Calculated properties

crystal; case; functional; remark; result
the gas-phase protolysis NbH2F3 + H2 → NbH3F2 + HF; -; transition-state theory with Eckart tunneling on ωB97M-V//ωB97X-D3(BJ); this method missed its lab check on rates; "log₁₀ of the rate coefficient in cm³ molecule⁻¹ s⁻¹ at 100 °C in the high-pressure limit -28.9; log₁₀ of the rate coefficient in cm³ molecule⁻¹ s⁻¹ at 200 °C in the high-pressure limit -25.3; log₁₀ of the rate coefficient in cm³ molecule⁻¹ s⁻¹ at 300 °C in the high-pressure limit -23.0; log₁₀ of the rate coefficient in cm³ molecule⁻¹ s⁻¹ at 400 °C in the high-pressure limit -21.3"
the reaction Cu(dmap)2* + H* → Cu(dmap)* + Hdmap* on Al-terminated θ-CuAl2(001); Hdmap: 1-dimethylamino-2-propanol, dmap: 1-dimethylamino-2-propoxide; rev-vdW-DF2; "this method puts whole depositions too far uphill; a bond is so stretched that an adsorbate may be little more than its pieces"; ΔE_rxn (species adsorbed separately) 0.29 eV